DFT results

triclinic GeNbO4 (P1) was studied in r2SCAN, where its calculated smallest direct gap equals 2.75 eV.
cubic CoHf2Mn (Fm-3m) was studied in r2SCAN, where its maximum on-site magnetic moment equals 1.16 Bohr magnetons, its saturation magnetisation μ_0M_s equals 0.00 T, its unsigned degree of spin polarisation at E_F equals 0.00 % and its energy of the lowest non-ferromagnetic order relative to the ferromagnetic state equals -58 meV per magnetic atom.
CuAuO(SeO3) (P21/c) was studied in r2SCAN+rVV10, where its ΔH_f equals -0.57 eV/atom.
monoclinic MoNb2O6 (P21/c) was studied in r2SCAN, where its maximum on-site magnetic moment equals 0.59 Bohr magnetons, its saturation magnetisation μ_0M_s equals 0.00 T and its energy of the lowest non-ferromagnetic order relative to the ferromagnetic state equals -58 meV per magnetic atom.
triclinic MnOS3Sr2 (P1) was studied in r2SCAN, where its atomic volume equals 22.9 Å^3/atom.
Within r2SCAN+U, double perovskite CoIrLa2O6 is found to have a D_calc of 8.25 g/cm3 and an energy relative to the most stable decomposition products of -9 meV per atom.
orthorhombic Mg4Ni2O8Ru (Pmmn) was studied in r2SCAN+U (remark: the magnetic order is undecided), where its maximum on-site magnetic moment equals 1.69 Bohr magnetons, its saturation magnetisation μ_0M_s equals 0.16 T and its energy of the lowest non-ferromagnetic order relative to the ferromagnetic state equals -26 meV per magnetic atom.
Within r2SCAN, tetragonal As2HgLa5O (I4/mcm) is found to have a ΔH_f of -1.60 eV/atom.
Within r2SCAN, the (023) facet of orthorhombic BOTi3 (Cmcm) is found to have a surface energy σ of 2.22 J/m².
tetragonal H2N2O4Si3 (I-42m) was studied in r2SCAN+rVV10, where its total (electronic + ionic) dielectric constant equals 3.4.
Within r2SCAN, orthorhombic IrMn3 (Cmcm) is found to have a shear modulus μ of 76 GPa and a Young's modulus E of 194 GPa.
Within r2SCAN+rVV10, cubic LiBr (lithium bromide) (F-43m) is found to have a maximum longitudinal piezoelectric stress coefficient of 0.23 C m⁻², a piezoelectric charge coefficient d_33 along the direction of its maximum of 10.5 pC/N, a maximum piezoelectric voltage constant g_33 of 241.0 mV m/N, a largest shear component of the piezoelectric tensor d_ij of 18.1 pC/N, a piezoelectric d coefficient for hydrostatic loading of 0.0 pC/N and a maximum electromechanical coupling coefficient k_t² of 3.3 %.
Within r2SCAN+rVV10, trigonal GaMoNbO7 (P3m1) is found to have a magnetic moment of 0.00 Bohr magnetons per atom.
Within r2SCAN+rVV10, trigonal CoMoSe4 (P3m1) is found to have an atomic volume of 19.5 Å^3/atom.
monoclinic C4Sr3Te (C2/m) was studied in r2SCAN+rVV10, where its D_calc equals 3.91 g/cm3, its energy relative to the most stable decomposition products equals 42 meV per atom and its E_coh per atom equals 5.49 eV/atom.
The (010) surface of (NH4)5KTa6Cl20 (Cm) was studied in r2SCAN, where its surface energy σ equals 0.11 J/m².
Within r2SCAN+rVV10, trigonal CGaN3Zn (P3m1) is found to have a calculated smallest direct gap of 2.92 eV.
Within r2SCAN, hexagonal FeHfSi3 (P-6m2) is found to have a magnetic moment of 0.00 Bohr magnetons per atom.
NbCrCo2 (Fm-3m) was studied in r2SCAN, where its ΔH_f equals -0.04 eV/atom.
monoclinic Se2SnZn (P21/m) was studied in r2SCAN+rVV10, where its calculated band gap equals 0.47 eV.
Sr2Zn2SnN4 (R-3m) was studied in HSE06, where its calculated band gap equals 1.53 eV.
triclinic FeO3Tc (P-1) was studied in r2SCAN+U, where its D_calc equals 6.14 g/cm3 and its energy relative to the most stable decomposition products equals 27 meV per atom.
monoclinic F7LiOV2 (C2/m) was studied in r2SCAN+U+rVV10, where its D_calc equals 3.70 g/cm3 and its energy relative to the most stable decomposition products equals 126 meV per atom.
K3Mg3Co5Te4O24 (P312) (no spin) was studied in r2SCAN+rVV10, where its ΔH_f equals -1.63 eV/atom.